Calculated properties

r²SCAN+rVV10 gives LaBiPdS5 (lanthanum bismuth palladium sulfide) in P21, no. 4 a crystallographic density D_x of 5.81 g/cm³, an energy relative to the most stable decomposition products of 49 meV/atom and an E_coh of 4.36 eV per atom.
r²SCAN predicts that Sn2GeSi in P4/nmm, no. 129 has a net magnetic moment μ of 0.00 Bohr magnetons per atom.
r²SCAN gives CaScCF in Pmmn, no. 59 a crystallographic density D_x of 2.99 g/cm³, an energy relative to the most stable decomposition products of 67 meV/atom and an E_coh of 5.49 eV per atom.
r²SCAN predicts that Mn3As4 (manganese arsenide) in C2/m, no. 12 has a crystallographic density D_x of 6.09 g/cm³, an energy relative to the most stable decomposition products of 66 meV/atom, an E_coh of 3.34 eV per atom and a D(E_F) of 0.28 per eV per atom.
r²SCAN+U predicts that Mn2Cr3O10 (manganese chromium oxide) in P42/mnm, no. 136 has a formation energy of -1.97 eV per atom.
r²SCAN+rVV10 gives Ir3Pt2P2 (iridium platinum phosphide) in Cmcm, no. 63 a formation energy of -0.41 eV per atom.
r²SCAN predicts that CoAgSnGe2 (cobalt silver tin germanide) in Pmmn, no. 59 (spin-restricted) has an average volume per atom of 17.6 A^3/atom.
HSE gives LiCu3Ga4S8 (lithium copper gallium sulfide) in P-4, no. 81 a calculated band gap E_g of 2.47 eV.
r²SCAN+rVV10 predicts that Mg3SnP2Se2 in Pmc21, no. 26 has a net magnetic moment μ of 0.00 Bohr magnetons per atom.
HSE predicts that Cr2Se2S in C2/c, no. 15 has a calculated band gap E_g of 0.69 eV.
r²SCAN gives Mo4Co3Si5 in Amm2 a net magnetic moment μ of 0.00 Bohr magnetons per atom.
r²SCAN predicts that the antimony sesquioxide(1 1 1) surface in Fd-3m, no. 227 has an ionization potential (IP) of 6.34 eV.
r²SCAN+rVV10 gives GaSn2Sb (gallium tin antimonide) in Pmn21, no. 31 a net magnetic moment μ of 0.00 Bohr magnetons per atom.
r²SCAN gives SrTaSO7 in P-1 a highest magnetic moment on any atom of 0.56 μ_B, a magnetization of 0.00 T and an E(lowest non-FM order) − E(FM) of -8 meV per magnetic atom.
HSE06, with r²SCAN's spin-orbit correction gives CdBeSe2 (cadmium beryllium selenide) in Pna21, no. 33 (light: 405, lifetime: 1, gap: HSE06, bands: semilocal) a calculated band gap E_g in the photovoltaic cell of 2.72 eV.
r²SCAN gives the K5SiP3(1 0 -1) surface in P21/c, no. 14 a specific surface energy of 0.24 J/m².
r²SCAN predicts that GeSi3 in C2221 has a net magnetic moment μ of 0.00 Bohr magnetons per atom.
r²SCAN+U+rVV10 gives V2MoO7 in P21/c a highest magnetic moment on any atom of 0.81 μ_B, a magnetization of 0.22 T and an E(lowest non-FM order) − E(FM) of 3 meV per magnetic atom.
r²SCAN predicts that MoMnGa8 in Pm-3m has a crystallographic density D_x of 6.40 g/cm³, an energy relative to the most stable decomposition products of 0 meV/atom, an E_coh of 3.31 eV per atom and a D(E_F) of 0.15 per eV per atom.
r²SCAN predicts that GaZrO4 (gallium zirconium oxide) in P-1, no. 2 has an average volume per atom of 12.4 A^3/atom.
r²SCAN predicts that MgAl2Se4 (magnesium aluminum selenide) in R-3m, no. 166 has a crystallographic density D_x of 3.79 g/cm³, an energy relative to the most stable decomposition products of 29 meV/atom and an E_coh of 3.85 eV per atom.
r²SCAN predicts that intermetallic Pd2FeGa in I4/mmm, no. 139 has a crystallographic density D_x of 9.94 g/cm³, an E_coh of 4.30 eV per atom and a D(E_F) of 0.517 per eV per atom.
r²SCAN predicts that GaBN2 in Pm, no. 6 has a crystallographic density D_x of 4.44 g/cm³, an energy relative to the most stable decomposition products of 177 meV/atom and an E_coh of 5.49 eV per atom.
r²SCAN predicts that Sr2MnOS3 in P-1 has an average volume per atom of 22.8 A^3/atom.
r²SCAN gives intermetallic CsPbSn in I-42m, no. 121 a formation energy of -0.21 eV per atom.
r²SCAN predicts that MgBe6C2N2 in R-3m, no. 166 has a compression modulus of 199 GPa.
r²SCAN predicts that the (0 2 1) surface plane of ScRe2CoB3 (scandium rhenium cobalt boride) in Cmcm, no. 63 has a specific surface energy of 2.69 J/m².
r²SCAN gives intermetallic CoRu5 in P-6m2, no. 187 a formation energy of 0.07 eV per atom.
r²SCAN gives the (3 3 1) surface plane of Pb2Ni2O7 (lead nickel oxide) in Fd-3m, no. 227 a specific surface energy of 0.61 J/m².
GGA-PBEsol gives MgCoN (magnesium cobalt nitride) in P42/mmc, no. 131 a shear modulus of elasticity of 65 GPa and an elastic modulus of 166 GPa.
r²SCAN predicts that NiMnTi2N4 (nickel manganese titanium nitride) in I-4m2, no. 119 has a formation energy of -1.07 eV per atom.
r²SCAN gives CuGa3O6 in Ia-3 a crystallographic density D_x of 6.19 g/cm³, an energy relative to the most stable decomposition products of 53 meV/atom and an E_coh of 4.61 eV per atom.